Calculated properties

- Ti-W-Ru compound Ti3WRu4 (R-3m), neutral Ru_Ti (site 2 of 2), 32-atom cell, from the pure elements: r2SCAN+SOC (remark: doubtful: it includes the strain energy of another functional's geometry) defect formation enthalpy ΔHf 1.9 eV
- CdHgZn5Te7 (cadmium mercury zinc telluride) (R3m), neutral v_Zn (site 1 of 5), 42-atom cell, from the pure elements: MACE-MPA-0 (machine-learned potential) defect formation enthalpy ΔHf 1.8 eV